compound	case	method	remark	Eth (thermochemical, 0 K) [eV]
gas-phase dissociative electron attachment e⁻ + tmeda → CH3NCH2CH2N(CH3)2 + CH3⁻	parent molecule: tetramethylethylenediamine	B2GP-PLYP-D3(BJ)//ωB97X-D3(BJ)	not checked against measurements	3.22